Computed values

At the SevenNet-0 (machine-learned potential) level, tetragonal V2NbTaO10 (P4) (uniaxial strain ∥ [001]: +1.6%) shows an atomic volume of 14 Å³/atom.

At the DFT (PBEsol) level, tetragonal RuPb2GeO6 (I4/m) shows an atomic volume of 12 Å³/atom.

According to MACE-MPA-0 (machine-learned potential), tetragonal Bi2HfSrSb4 (P4/mmm) (2 GPa) has an atomic volume of 27 Å³/atom.

According to PET-OMat-S+D3(BJ) (machine-learned potential), orthorhombic MgSiN2 has an atomic volume of 11 Å³/atom.